{"formula": "tetragonal AlCu₅Co", "sg": "I4mm", "case": "(100) face, film 3.9 angstroms in thickness", "xc": "SevenNet-0 (machine-learned potential)", "surface energy per unit area [J/m²]": 1.63}